DFT results

ScInAl$_2$N$_4$ (space group P2/m), -1% (001) biaxial strain
functional: DFT (r2SCAN)
maximum first-shell In–neighbour separation r$_{max}$: 2.262 Å
out-of-plane strain normal to (001): 0.350 %

AuInTe$_4$ (space group C2/m), +3% (001) biaxial strain
functional: DFT (PBEsol)
maximum first-shell In–neighbour separation r$_{max}$: 2.997 Å
out-of-plane strain normal to (001): -2.212 %

ordered In$_{0.25}$Ga$_{0.75}$N (space group Amm2), -2% (001) biaxial strain
functional: DFT (r2SCAN)
maximum first-shell In–neighbour separation r$_{max}$: 2.107 Å
out-of-plane strain normal to (001): 2.233 %

Ba$_2$AuIn$_3$ (space group Cm), +3% (001) biaxial strain
functional: DFT (r2SCAN)
maximum first-shell In–neighbour separation r$_{max}$: 3.259 Å
out-of-plane strain normal to (001): -2.467 %

Cu$_2$In (space group Cmcm), +0.5% (001) biaxial strain
functional: DFT (r2SCAN)
maximum first-shell In–neighbour separation r$_{max}$: 3.422 Å
out-of-plane strain normal to (001): -0.507 %

InGa5Te3Se3 (space group Cm), -2% uniaxial strain along [010]
functional: r2SCAN+D3(BJ)
maximum first-shell In–neighbour separation r$_{max}$: 2.811 Å
mean transverse normal strain: 0.541 %

In$_2$GaAlP$_4$ (space group Cm), -1.2% (100) biaxial strain
functional: DFT (r2SCAN)
maximum first-shell In–neighbour separation r$_{max}$: 2.553 Å
out-of-plane strain normal to (100): 0.640 %

In$_5$GaP$_4$Sb$_2$ (space group C222), uniaxial [010] strain of +1%
functional: hybrid DFT (HSE06)
maximum first-shell In–neighbour separation r$_{max}$: 2.774 Å
mean transverse normal strain: -0.337 %

BaPtInSn$_2$ (space group Imm2), -0.8% (001) biaxial strain
functional: DFT (r2SCAN)
maximum first-shell In–neighbour separation r$_{max}$: 2.715 Å
out-of-plane strain normal to (001): 0.763 %

Ga2InAsSb2 (space group Imm2), +3% uniaxial strain along [001]
functional: DFT (r2SCAN)
maximum first-shell In–neighbour separation r$_{max}$: 2.806 Å
mean transverse normal strain: -0.904 %

brownmillerite Ba$_2$In$_2$O$_5$, uniaxial [100] strain of +1.2%
functional: DFT (r2SCAN)
maximum first-shell In–neighbour separation r$_{max}$: 2.346 Å
mean transverse normal strain: -0.470 %

InGa$_2$N$_3$ (space group Imm2), +1% (100) biaxial strain
functional: DFT (PBEsol)
maximum first-shell In–neighbour separation r$_{max}$: 2.167 Å
out-of-plane strain normal to (100): -0.612 %